Computed values

formula, symmetry, case, method, result
CdPbSSe, "R3m, #160", (11-20)-plane biaxial strain: +3%, PBEsol, unit-cell parameter a 4.140 angstrom; unit-cell edge length c 20.52 angstrom; ρ 7.260 g cm⁻³; avg. NN distance rNN 2.808 angstrom; min. Se–1NN distance 2.838 angstrom; longest Se bond length in the first coordination shell 3.022 angstrom
GaPN2O, "Cm, #8", -, PBEsol, unit-cell parameter a 5.343 angstrom; lattice constant b 8.793 angstrom; unit-cell edge length c 5.040 angstrom; ρ 4.061 g cm⁻³; avg. NN distance rNN 1.654 angstrom; β (conventional cell) 91.29 °
Al7Pt3, "Im-3m, #229", -, LDA, unit-cell parameter a 8.682 angstrom; ρ 7.857 g cm⁻³; avg. NN distance rNN 2.537 angstrom
TiHfN, "Cmmm, #65", -, PBE, unit-cell parameter a 7.033 angstrom; lattice constant b 7.545 angstrom; unit-cell edge length c 3.152 angstrom; ρ 9.544 g cm⁻³; avg. NN distance rNN 2.140 angstrom
TiWCSi, "R3m, #160", -, r2SCAN, unit-cell parameter a 3.074 angstrom; unit-cell edge length c 19.16 angstrom; ρ 8.638 g cm⁻³; avg. NN distance rNN 2.244 angstrom
B2NAs, "P-6m2, #187", -, rev-vdW-DF2, unit-cell parameter a 3.059 angstrom; ρ 3.384 g cm⁻³; avg. NN distance rNN 1.766 angstrom
CoPdCsF5, "Imma, #74", -, PBE+U, unit-cell parameter a 6.699 angstrom; lattice constant b 7.624 angstrom; unit-cell edge length c 10.82 angstrom
GeSiO4, Pmn21, -, LDA, unit-cell parameter a 2.772 angstrom; lattice constant b 8.574 angstrom; unit-cell edge length c 4.264 angstrom; ρ 5.396 g cm⁻³; avg. NN distance rNN 1.803 angstrom
VLiNaO2, "Cm, #8", -, PBE, unit-cell parameter a 5.174 angstrom; lattice constant b 2.957 angstrom; unit-cell edge length c 8.173 angstrom; ρ 2.998 g cm⁻³; avg. NN distance rNN 2.076 angstrom; β (conventional cell) 90.37 °
lithium iridate (Li2IrO3), "C2/m, #12", "ε_[001] = +3%, uniaxial", PBEsol, unit-cell parameter a 9.746 angstrom; lattice constant b 5.955 angstrom; unit-cell edge length c 5.412 angstrom; ρ 5.464 g cm⁻³; avg. NN distance rNN 1.872 angstrom; min. O–1NN distance 1.791 angstrom
HfTaSe4, C2/m, -3% biaxial strain in the (001) plane, PBE+D3(BJ), unit-cell parameter a 13.24 angstrom; lattice constant b 3.453 angstrom; unit-cell edge length c 6.239 angstrom; ρ 8.715 g cm⁻³; avg. NN distance rNN 2.602 angstrom; min. Hf–1NN distance 2.631 angstrom
Ti3LiO4, "Cmmm, #65", under 20 GPa pressure, PBE, unit-cell parameter a 5.875 angstrom; lattice constant b 8.072 angstrom; unit-cell edge length c 2.866 angstrom; ρ 5.242 g cm⁻³; avg. NN distance rNN 1.985 angstrom
Ce2Cl3Br3, "Pm, #6", "ε_[010] = -2.4%, uniaxial", PBE, unit-cell parameter a 7.795 angstrom; lattice constant b 4.208 angstrom; unit-cell edge length c 8.102 angstrom; ρ 4.447 g cm⁻³; avg. NN distance rNN 2.936 angstrom; min. Cl–1NN distance 2.867 angstrom
Zn4CrMg, "P6_3mc, #186", -, PBE, unit-cell parameter a 5.121 angstrom; unit-cell edge length c 8.240 angstrom
InGaAl2N4, Pm, +1.2% biaxial strain in the (010) plane, PBEsol, unit-cell parameter a 5.316 angstrom; lattice constant b 3.194 angstrom; unit-cell edge length c 5.683 angstrom; ρ 5.069 g cm⁻³; avg. NN distance rNN 1.938 angstrom; min. N–1NN distance 1.876 angstrom
CoCu3, C2/m, -, PBEsol, unit-cell parameter a 8.323 angstrom; lattice constant b 2.456 angstrom; unit-cell edge length c 4.393 angstrom; ρ 9.345 g cm⁻³; avg. NN distance rNN 2.456 angstrom; β (conventional cell) 98.99 °
ZrHfPb2O6, "R3m, #160", under 3 GPa pressure, PBE, unit-cell parameter a 5.869 angstrom; unit-cell edge length c 14.58 angstrom; ρ 8.938 g cm⁻³; avg. NN distance rNN 2.120 angstrom; min. Zr–1NN distance 2.040 angstrom; longest Zr bond length in the first coordination shell 2.174 angstrom
NbZrHfN3, "P-3m1, #164", -, PBE, unit-cell parameter a 3.194 angstrom; unit-cell edge length c 15.63 angstrom; ρ 9.732 g cm⁻³; avg. NN distance rNN 2.242 angstrom; min. Zr–1NN distance 2.279 angstrom; longest Zr bond length in the first coordination shell 2.305 angstrom
AlGaO3, "R32, #155", -, PBEsol, unit-cell parameter a 4.893 angstrom; unit-cell edge length c 26.48 angstrom; ρ 5.252 g cm⁻³; avg. NN distance rNN 1.888 angstrom; min. O–1NN distance 1.866 angstrom; longest O bond length in the first coordination shell 2.071 angstrom
Al5GaPAs5, "P3m1, #156", (0001)-plane biaxial strain: -1.5%, PBE, unit-cell parameter a 3.686 angstrom; unit-cell edge length c 18.45 angstrom; ρ 4.668 g cm⁻³; avg. NN distance rNN 2.610 angstrom; min. P–1NN distance 2.560 angstrom; longest P bond length in the first coordination shell 2.567 angstrom
Ti3SrBa2O9, "Cmmm, #65", -, PBE, unit-cell parameter a 5.649 angstrom; lattice constant b 16.93 angstrom; unit-cell edge length c 3.991 angstrom; ρ 5.654 g cm⁻³; avg. NN distance rNN 2.154 angstrom
ReSTe, "P-6m2, #187", -, PBE+D3(BJ), unit-cell parameter a 3.313 angstrom; unit-cell edge length c 12.74 angstrom; ρ 9.489 g cm⁻³; avg. NN distance rNN 2.553 angstrom
Ni3Co2Si10, "Immm, #71", (001)-plane biaxial strain: -2%, PBEsol, unit-cell parameter a 3.701 angstrom; lattice constant b 5.229 angstrom; unit-cell edge length c 19.17 angstrom; ρ 5.145 g cm⁻³; avg. NN distance rNN 2.271 angstrom; min. Ni–1NN distance 2.273 angstrom
MoPdTe4, "P-3m1, #164", -, rev-vdW-DF2, unit-cell parameter a 3.831 angstrom; unit-cell edge length c 11.95 angstrom; ρ 7.792 g cm⁻³; avg. NN distance rNN 2.726 angstrom; min. Mo–1NN distance 2.777 angstrom; longest Mo bond length in the first coordination shell 2.777 angstrom